| Compound | System | Functional | Remark | Result |
|---|---|---|---|---|
| otherwise clean Si$_{0.5}$Ge$_{0.5}$(001)-(2×1) coherently strained to Si (−2.0% strain) | reaction BH2* → BH* + H* (decomposition of an adsorbed fragment; the group's H moves to a surface Si atom that is three or more bonds from its site, and its B atom bonds to a surface Si atom that is two bonds from its site) at the two atoms of one dimer (Si-BH2 and Si-H), 2.36 nm² cell | HSE06-D3(BJ)//r2SCAN+rVV10 | r2SCAN+rVV10 missed its lab check on barriers; a state with two lone dangling bonds may have a lower, spin-polarized form; one random arrangement of the alloy; the surface rearranged as it relaxed | activation barrier 2.39 eV; reverse barrier 2.56 eV |
| SiO$_{2}$(101) surface (α-cristobalite) bearing 4.9 OH/nm² as single silanols | reaction Al-O-H* + HfCl4 → Al-O-HfCl3* + HCl (next cycle's ligand exchange; following O-H* + AlMe3 → O-AlMe2* + CH4 and then O-AlMe2* + H2O → O-AlMe(OH)* + CH4 and then O-AlMe(OH)* + H2O → O-Al(OH)2* + CH4; the grafted Al is bonded to one O and one OH of the surface), 1.63 nm² cell | rev-vdW-DF2//r2SCAN+rVV10 | r2SCAN+rVV10 missed its lab check on barriers | activation barrier (from the adsorbed state) 1.01 eV; transition-state energy (relative to the separated reactants) -0.50 eV; reverse barrier (from the adsorbed products) 0.01 eV; overall barrier (largest rise from any state to a later one, desorption included) 1.21 eV |
| otherwise H-covered Si(001)-2×1 with unrebonded SB steps | reaction Ge2H6(g) → Ge2H5* + H* (dissociative adsorption) at two neighbouring atoms of a step's edge (bare Si and bare Si), 4.73 nm² cell | r2SCAN+rVV10 | this method missed its lab check on barriers; a barrierless path may exist; a spin crossing wasn't calculated | activation barrier (from the adsorbed state) 0.08 eV; transition-state energy (relative to the separated reactants) -0.25 eV; reverse barrier 2.36 eV; overall barrier (largest rise from any state to a later one) 0.08 eV |
| amorphous Al$_{2}$O$_{3}$ with 7.2 OH per 100 Å² of surface | reaction PhCOOH → C7H5O2* + H* (by O-H scission; PhCOOH = benzoic acid), 1.11 nm² cell | HSE06-D3(BJ)//r2SCAN+rVV10 | r2SCAN+rVV10 missed its lab check on barriers; includes a surface proton's move; one patch of a glass that a learned potential made; other bonds change too; the slab has a lower form | activation barrier (from the adsorbed state) 0.33 eV |